First-principles data

We ran DFT (r2SCAN) on an Al atom occupying a B lattice site in hR24-tungsten triboride (R3̄m, No. 166) (1 in every 24 substituted) and found that its average DOS within approximately ±0.4 eV of the Fermi level is 0.107 states/eV per atom.
When a neutral Ni vacancy in perovskite LiNiH₃ (40-atom host supercell) is calculated with WC, the average DOS within approximately ±0.4 eV of the Fermi level is 0.134 states/eV per atom.
When ZnAuAg3 (Cm) is calculated with DFT-PBEsol, the average DOS within approximately ±0.4 eV of the Fermi level is 0.271 states/eV per atom.
When TiTaRu2 (Cmmm) is calculated with r2SCAN+SOC, the average DOS within approximately ±0.4 eV of the Fermi level is 0.955 states/eV per atom.